Formula; Case; Functional; Result
gaseous W(OH)6; -; PBE0-D3(BJ); "shortest W–O bond distance between the central atom and a ligand 1.879 angstrom; max. W-O bond length (central atom to ligand) 1.932 angstrom; intrinsic atomic orbital charge on the central W 2.12 e; net Bader charge on the W center 3.26 e"
gaseous WO2(OMe)⁻; singlet, anion of: methoxodioxotungsten; ωB97X-D3(BJ); "shortest W–O bond length (central atom to ligand) 1.736 angstrom; longest W–O distance from the central atom to a ligand 1.917 angstrom; smallest O–W–O valence angle 116 deg; widest O–W–O angle 122 deg"